T-phase (P42/nmc) Hf₀.₅Zr₀.₅O₂ (100) film with 8 layers of metal ions and vacuum on both sides, planes indexed in a 3.6 × 3.6 × 5.2 Å lattice, alternating hafnium and zirconium planes, 2 F replacing oxygen at each of 3 site(s) per 37 Å² per face by r²SCAN+rVV10 (remark: not checked against measurements; it may have no barrier to the lower form; only metastable) → surface energy per unit area (mean of both faces, relative to the crystal and free HF and H2O at 0 K) -0.78 J/m², relative energy ΔE with the bulk m-phase (P21/c) and isolated HF and H₂O at 0 K as reference states -129.9 meV per cation, E_rel with respect to the lowest minimum located for this film 85 meV per cation, magnitude of the vacuum-level step across the film 0.65 eV
freestanding ZrO₂ membrane with (001) faces and 8 cation layers, derived from the polar oIII polymorph (Pca2_1), c as the polar axis, uptake of 2 H₂O per surface plus transfer of 1 H⁺ from the positive to the negative surface, cell area 27 Å² by r²SCAN+rVV10 (remark: not checked against measurements) → surface energy per unit area (mean of both faces, relative to the crystal and free H2O at 0 K) -0.19 J/m², E_rel w.r.t. monoclinic P21/c bulk and H₂O(g) at 0 K -5.5 meV per cation, bulk energy of the parent phase with respect to monoclinic P21/c bulk 34.8 meV per cation
freestanding HfO₂ membrane with (010) faces and 6 cation layers, derived from the antipolar orthorhombic Pbca polymorph, indexed with a = 10.0 Å, b = 5.2 Å, c = 5.0 Å, clean slab biaxially strained by -1.5% by LDA on r²SCAN+rVV10 geometries (remark: not checked against measurements) → surface energy per unit area (mean of both faces, relative to the equally strained crystal) 2.16 J/m², relative energy (unstrained monoclinic P21/c bulk taken as zero) 577.2 meV per cation, relative energy of the identically strained bulk counterpart (unstrained monoclinic P21/c bulk taken as zero) 29.2 meV per cation, magnitude of the vacuum-level step across the film 0.00 eV